WSO2 [P4/mmm] was studied in PBEsol (remark: doubtful: the cell and its end members may not have kept one structure), where its ΔE_mix vs. Pm-3m WO₃ and Pm-3m WS₃ equals 14.34 meV atom⁻¹.